First-principles data

Calculations on SrPtSn3 [I4mm, No. 107] with PET-OMat-S (machine-learned potential) yield a Voigt–Reuss–Hill shear modulus of 17.22 GPa, a Young's modulus (Voigt–Reuss–Hill average) of 47.25 GPa, an elastic constant C11 of 88.16 GPa, an elastic constant C12 of 46.12 GPa, an elastic constant C13 of 49.99 GPa and an elastic constant C33 of 85.99 GPa. With MACE-MPA-0 (machine-learned potential), we obtain for KIrTe2 [R-3m, No. 166] a Voigt–Reuss–Hill shear modulus of 20.70 GPa, a Young's modulus (Voigt–Reuss–Hill average) of 53.00 GPa, an elastic constant C11 of 98.81 GPa, an elastic constant C12 of 30.79 GPa, an elastic constant C13 of 22.20 GPa and an elastic constant C33 of 44.59 GPa.